{"compound": "hydroxylated m-HfO₂(-111) with terminal and bridging OH coverages of 2.3 and 2.3 nm⁻²", "system": "surface Hf atom (bonded to 6 O, and to O of the adsorbate; 1.6 Å below the adsorbate-free surface's top heavy atom) beside intact adsorbed RuCpEt(CO)2, coverage = 0.76/nm2", "method": "r2SCAN on r2SCAN+rVV10 geometries", "initial-state Bader charge of Hf (no core hole) [e]": 2.67, "Q_Bader of Hf (final state, incl. core-hole charge) [e]": 2.81}